| compound | space group | system | method | N(E) within ~0.2 eV of EF [states/eV per atom] | degree of spin polarisation around EF [%] | largest local magnetic moment (spin contribution) [Bohr magnetons] |
|---|---|---|---|---|---|---|
| intermetallic PdNi5 | P-6m2 | (11-20) surface plane, slab thickness = 6.3 Å | r2SCAN | 0.855 | -65.95 | 0.967 |